Simulation summary

* amorphous HfO2 after Cl-for-OH substitution at 1.7 nm⁻², from an initial OH coverage of 6.7 nm⁻², 1.20 nm² cell: r²SCAN+rVV10 (remark: a rebuilt layer, which a real surface needn't reach; one patch of a glass that a learned potential made) highest occupied level of the slab (relative to vacuum) -6.37 eV, lowest unoccupied level of the slab (relative to vacuum) -2.01 eV